Simulation summary

Calculations on ZrTi2InB [P4/mmm] with r2SCAN yield a ρλ along the c-axis of 15.55 10⁻¹⁶ Ω m².

Calculations on CdMgSTe [P3m1, no. 156] (-0.5% [0001] uniaxial strain) with PBEsol+D3(BJ) (remark: without LO-TO splitting) yield a top zone-centre optical mode of 363 cm^-1.

Calculations on CN₅Ta₆ [R32, no. 155] with LDA yield a heat of formation of -1.6 eV per atom.

Calculations on RbMoF6 [R-3] with HSE03 yield a maximum local spin moment of 0.613 μ_B.

Calculations on Au3Ag2Sn [R32] with TM yield a heat of formation of -0.1 eV per atom.

Calculations on Bi₂Fr₂Ga₂O [C2/m, no. 12] with r2SCAN (remark: without LO-TO splitting) yield a top zone-centre optical mode of 619 cm^-1.

Calculations on BaPbCdO2Br2 [Cm] with PBEsol yield an εs of 14.

Calculations on Cu₂Sr [Fd3̄m, no. 227] with PBEsol yield a V/N of 19 A^3/atom.

With WC, we obtain for BaSrTe₂ [P4/mmm, no. 123] (+2% [001] uniaxial strain) a total energy per atom referenced to zero strain of 4.063 meV per atom and a uniaxial stress (tension positive) of 1.527 GPa.

With PBEsol, we obtain for AlBeInS₂Se₂ [C2, no. 5] a conduction-band effective mass of 0.22 m_0.

With r2SCAN, we obtain for AgAlScZn [F4̄3m, no. 216] a V/N of 17 A^3/atom.

With PBEsol, we obtain for BaMg2P2O8 [P-3] a softest optical mode frequency at q = 0 (negative if unstable) of 66.03 cm^-1, an average electronic part of the relative permittivity of 2.489, a direction-averaged n(0) of 1.577 and a Δn (ne − no) of 0.004.